DFT results

r2SCAN+rVV10 gives the (0001) surface plane of rhombohedral ScBr3 (R-3c, No. 167) a valence band maximum below the vacuum level of 7.19 eV.

r2SCAN+D4 gives the (01-11) surface plane of trigonal Li2Ag4Te3 (P-3m1, No. 164) a valence band maximum below the vacuum level of 4.59 eV.